the reaction TiH(NH2)Cl* → TiHCl* + NH2* on N/Ti-terminated TiN(100)
functional: rev-vdW-DF2
stretched Ti-N bond length in the TS geometry (bond breaking): 3.19 Å
modulus of the imaginary harmonic frequency of the transition structure on a rigid slab: 114 cm-1
q<sub>ads</sub>(TS), net Bader charge: -0.62 e
zero-point energy contribution to the forward activation barrier: -0.01 eV